DFT results

| Formula | Symmetry | Theory | Remark | Result |
|---|---|---|---|---|
| WBSe | R$\bar{3}$m | r2SCAN+rVV10 | - | interlayer slip barrier per unit area 2.95 meV/Å^2; sliding barrier ΔE$_{slide}$ (larger value if there are two inequivalent gaps) 2.95 meV/Å^2 |
| Sc$_6$Se$_5$S | C2/m | r²SCAN | - | crystallographic density D$_x$ 4.80 g cm⁻³; ΔE vs. competing phases 14 meV/atom; cohesive energy 5.20 eV per atom; total DOS at the Fermi energy 0.12 per eV per atom |
| Ru$_2$CeBa$_3$O$_9$ | P6$_3$/mmc | r²SCAN | the magnetic order is undecided | maximum local magnetic moment 0.78 Bohr magnetons; spontaneous magnetization 0.00 T |
| alpha-GeTe | R3m | r2SCAN, over all directions | - | average electron effective mass 0.16 m_0 |